Crystal	Symmetry	System	Method	Remark	Result
B6C	R-3m	As substituting for C, 1 in 8	LDA	-	DOS within ~0.4 eV of E_F 0.168 states/eV per atom
RhAu8	I4/mmm	(100) surface, 8.6 Å film	r2SCAN	doubtful	work function φ 5.05 eV
BaCaSn	-	(001) thin film, roughly 10 Å in thickness, outermost Ba sites occupied by Sr	HISS	-	E_vac − E_VBM 2.84 eV
CaMgAg5	I-4m2	Cd substituting for Mg, 1 in 4	PBEsol	-	DOS within ~0.4 eV of E_F 0.360 states/eV per atom
Ag3CdBi8S15	Cm	far pair	r2SCAN	doubtful: the reference from which the result counts may be unsound	energy of the pair relative to the two isolated defects 0.177 eV
MgRhIn2	Cmcm	neutral Mg-on-Rh antisite, 24-atom cell	r2SCAN	-	DOS within ~0.4 eV of E_F 0.376 states/eV per atom
trigonal Hf2TaS4Se2	P-3m1	S-site Bi (site 2 of 2), on 1 of 16 sublattice sites	r²SCAN+rVV10+SOC	doubtful: it includes the strain energy of another functional's geometry	substitutional energy 3.48 eV
In5GaN4Sb2	Cm	-	r2SCAN	-	cell length a 14.52 angstrom; length of lattice vector b 3.803 angstrom; c-axis length 8.881 angstrom; β (conventional cell) 104.3 °
tetragonal Ir3Rh5	P4/mmm	(110) surface plane, 3.8 Å thick	PBEsol	-	work function φ 5.50 eV
rhombohedral FrKI2	R-3m	(10-10) surface plane, 9.0 Å thick	TM	doubtful: it includes the strain energy of another functional's geometry	surface energy σ 0.21 J/m^2
LaIrSn3	I4mm	-	optB88-vdW	-	DOS within ~0.2 eV of E_F 0.325 states/eV per atom
orthorhombic Ba2ZnBi2	Cmc2_1	(100) surface plane, 9.7 Å thick	HISS	-	computed energy band gap 0.87 eV
trigonal Zn4S2SeTe	P3m1	Te-site Br (site 1 of 2), on 1 of 8 sublattice sites	PET-MAD-S 1.6 (machine-learned potential)	-	substitutional energy -0.39 eV
orthorhombic MgAl2O4 (magnesium aluminate)	Cmcm	Al-site vanadium, on 1 of 12 sublattice sites	PBEsol	-	net magnetic moment of the simulation cell (spin only) 2 μB; largest atomic spin magnetic moment 1.514 μB
Ta2NbGe2	P4/mbm	(100) surface, 10.2 Å film	WC	-	DOS within ~0.2 eV of E_F 0.604 states/eV per atom
hexagonal Zr3NiCu2Al3	P-62m	(10-10) surface plane, 11.2 Å thick	LDA	-	work function φ 3.66 eV
orthorhombic Ca2MgPd2	Immm	-	r2SCAN	-	E_form -0.66 eV atom⁻¹
trigonal LaCuIn	P31m	-	HSE06	-	DOS within ~0.4 eV of E_F 0.518 states/eV per atom
tetragonal Ti4MoNi	P4/mmm	neutral Ni vacancy defect, 24-atom supercell, referenced to the pure elements	N12	doubtful: it includes the strain energy of another functional's geometry	energy of formation 1.98 eV
CdZn2O3	I-4m2	(100) surface, 5.0 Å film	r²SCAN+D4	-	surface energy σ 1.22 J/m^2
SrAu2SnSe4	I222	(010) surface, 11.8 Å film	HSE06	-	EA 3.98 eV
tetragonal Y2Ni4CuP3	P-4m2	neutral Cu vacancy defect, calculated in a cell of 40 atoms	r²SCAN+rVV10	-	DOS within ~0.4 eV of E_F 0.493 states/eV per atom
hexagonal YPd2Sb	P6_3/mmc	(11-20) surface plane, 11.3 Å thick	HSE03	-	computed energy band gap 0.00 eV
tetragonal SrCa2Au3	P4/mmm	(101) surface plane, 6.9 Å thick	HSE06	-	computed energy band gap 0.00 eV